DFT results

- AgMo (#51): rev-vdW-DF2 formation energy 0.50 eV per atom
- BaPb2Sn3O9 (P4/mmm): DFT-PBEsol formation energy -1.75 eV per atom
- Al₃GaTiZr₃ (#6): r2SCAN+D3(BJ) formation energy -0.49 eV per atom
- TiZrPb₂O₆ (#99): DFT-PBEsol formation energy -2.45 eV per atom